{"compound": "cubic perovskite BaNbO3", "space_group": "Pm-3m", "method": "r2SCAN+rVV10, for the best-conducting or the mean polarisation", "energy of the lowest plasmon for the best-conducting or the mean polarisation [eV]": 2.13}
{"compound": "TlPm2I2", "space_group": "R-3m", "system": "wavelength: 530, thickness: 10", "method": "r2SCAN, for the best-conducting or the mean polarisation", "remark": "above a zero of ε1 at 0.49 eV that is too damped to count", "energy of the lowest plasmon for the best-conducting or the mean polarisation [eV]": 14.99}